Simulation summary

vdW-DF2 predicts that AlCl3 adsorbed on the bare (110) facet of Mo (coverage 0.89 per nm², intact) (remark: at best metastable, as a reacted form is lower in r2SCAN+rVV10) has a shortest bond from adsorbate Al to surface Mo of 2.66 Å.